{"compound": "OsOCl₂", "space_group": "Immm, #71", "system": "2D slab, 3-layer", "method": "r²SCAN", "remark": "doubtful", "WF [eV]": 5.18}
{"compound": "LiYbPb", "system": "(112̄0)-oriented slab, ~10 Å thick, outermost Li replaced by Na", "method": "HISS", "WF [eV]": 3.11}
{"compound": "SrPdAl₃(100) surface", "space_group": "I4mm, #107", "system": "10.8 Å thin film", "method": "HSE06", "WF [eV]": 3.76}
{"compound": "CaAu3Zn3", "space_group": "P63/m", "system": "(0001) surface, 10.5 Å film", "method": "r²SCAN", "WF [eV]": 3.25}
{"compound": "LaYFe₂CGe₂(010) surface", "space_group": "Cm, #8", "system": "8.0 Å thin film", "method": "HSE06", "remark": "doubtful", "WF [eV]": 3.69}
{"compound": "Pd", "space_group": "Fm-3m", "system": "(311) surface, 3.5 Å film", "experiment": "Pd (fcc, Fm-3m): work function 5.12 eV", "method": "HSE06", "WF [eV]": 4.87}
{"compound": "MgAg8Sn2", "space_group": "C2/m", "system": "(110) surface, 7.9 Å film", "method": "HSE12s", "WF [eV]": 4.15}
{"compound": "ordered LaP₀.₅As₀.₅(110) surface", "space_group": "P4/mmm, #123", "system": "9.1 Å thin film", "method": "GGA-PBEsol", "WF [eV]": 3.69}
{"compound": "SrZn₂(101̄0) surface", "space_group": "P6₃/mmc, #194", "system": "10.0 Å thin film", "method": "HSE06", "WF [eV]": 2.43}
{"compound": "dinickel silicide(100) surface", "space_group": "P4/nmm, #129", "system": "15.3 Å thin film", "experiment": "Ni2Si (Pnma): work function 4.9 eV", "method": "GGA-PBEsol", "WF [eV]": 4.81}
{"compound": "Ti₂Pt₂Pd(100) surface", "space_group": "P4/mbm, #127", "system": "10.9 Å thin film", "method": "HSE06", "WF [eV]": 4.29}
{"compound": "Au₂Zn₂Al", "system": "(010)-oriented slab, slab thickness of about 14 Å, indexed in the ordered cell, Au atoms nearest the surface replaced with Cu", "method": "r²SCAN", "remark": "doubtful: the cells may differ in a second way, such as a distortion that only some of them made, so their differences needn't come from the stated change", "WF [eV]": 4.51}
{"compound": "La₆CSb₂(111) surface", "space_group": "Fm3̄m, #225", "system": "5.8 Å thin film", "method": "r²SCAN+D3(BJ)", "WF [eV]": 2.74}
{"compound": "selenium(110) surface", "space_group": "Cmcm, #63", "system": "8.7 Å thin film", "experiment": "Se (gray, P3121): work function 5.9 eV (listed as electronic, not thermal, work function)", "method": "HSEsol", "WF [eV]": 5.05}
{"compound": "Mg₃Rh₂NiIn₃(101̄0) surface", "space_group": "P6̄2m, #189", "system": "19.6 Å thin film", "method": "r²SCAN", "WF [eV]": 4.14}
{"compound": "MgZrRh(001) surface", "space_group": "Pnma, #62", "system": "8.2 Å thin film", "method": "GGA-PBEsol", "WF [eV]": 3.48}
{"compound": "InAl₈(001) surface", "space_group": "I4/mmm, #139", "system": "6.0 Å thin film", "method": "vdW-DF2", "WF [eV]": 4.25}
{"compound": "IrPdCuGa(110) surface", "space_group": "F4̄3m, #216", "system": "4.2 Å thin film", "method": "HISS", "WF [eV]": 5.05}
{"compound": "BaMg₃(110) surface", "space_group": "Fm3̄m, #225", "system": "16.5 Å thin film", "method": "r²SCAN+SOC", "WF [eV]": 2.59}
{"compound": "Ca₂MgRh₃(101̄0) surface", "space_group": "P6₃/mmc, #194", "system": "4.7 Å thin film", "method": "r²SCAN", "WF [eV]": 2.76}
{"compound": "Hf6PdGa2", "space_group": "P-62m", "system": "(10-10) surface, 20.2 Å film", "method": "mBEEF", "WF [eV]": 4.09}
{"compound": "LaPdGaAl", "space_group": "R3m", "system": "(11-20) surface, 6.4 Å film", "method": "LDA", "WF [eV]": 4.05}
{"compound": "Mg₃PdZn(001) surface", "space_group": "C2/m, #12", "system": "11.3 Å thin film", "method": "r²SCAN+SOC", "WF [eV]": 3.71}
{"compound": "RuAl₂(101) surface", "space_group": "I4/mmm, #139", "system": "14.6 Å thin film", "method": "GGA-PBEsol", "WF [eV]": 4.33}
{"compound": "Sr₂RhGa(112̄0) surface", "space_group": "R3m, #160", "system": "4.3 Å thin film", "method": "r²SCAN", "WF [eV]": 2.49}
{"compound": "chromium monosilicide(101) surface", "space_group": "P4/nmm, #129", "system": "10.3 Å thin film", "experiment": "CrSi (P213): work function 3.47 eV (298 K)", "method": "HISS", "WF [eV]": 4.96}
{"compound": "HfNb₂P(010) surface", "space_group": "Cmcm, #63", "system": "4.9 Å thin film", "method": "TM", "WF [eV]": 3.81}
{"compound": "Pt₄Pd₄Zn(110) surface", "space_group": "I4/mmm, #139", "system": "11.6 Å thin film", "method": "GGA-PBEsol", "WF [eV]": 5.34}
{"compound": "Sc₂CuSe(110) surface", "space_group": "Cmcm, #63", "system": "10.8 Å thin film", "method": "r²SCAN+SOC", "WF [eV]": 3.02}
{"compound": "Sr₂Ga₃(001) surface", "space_group": "Cmcm, #63", "system": "4.3 Å thin film", "method": "r²SCAN+D3(BJ)", "WF [eV]": 2.59}
{"compound": "TaAu₂Cu(110) surface", "space_group": "P4/mmm, #123", "system": "8.2 Å thin film", "method": "r²SCAN+SOC", "WF [eV]": 4.70}
{"compound": "Sc₂Mn₂Ga₂C(010) surface", "space_group": "C2/m, #12", "system": "6.6 Å thin film", "method": "r²SCAN", "WF [eV]": 3.65}